Bi1 La2 Te1 in R3̄m was studied in MACE-MPA-0 (machine-learned potential), where its c44 equals 40.45 GPa, its Poisson's ratio ν_H in the Hill approximation equals 0.289, its v_L (polycrystal) equals 3.364 km s⁻¹, its v_t (polycrystal) equals 1.832 km s⁻¹ and its Debye temperature from elastic wave velocities equals 184.9 K.
Within HISS, Au3Ag2In3 in C2/m is found to have a N(E) within ~0.4 eV of E_F of 0.252 states/eV per atom.
Within PBEsol, O substituting for F (site 1 of 3) in SrMnF5 in C2/c (1 in 20) (remark: not the ground state) is found to have a substitutional energy of 1.47 eV.
Within r2SCAN, a neutral platinum antisite on the lanthanum site (Pt_La) (site 2 of 4) in La8 Pt2 Ru3 in P1̄ (supercell of 26 atoms) is found to have an average outward displacement of the defect's nearest neighbors of -0.241 Å and a maximum displacement of a host atom from its unrelaxed position of 0.533 Å.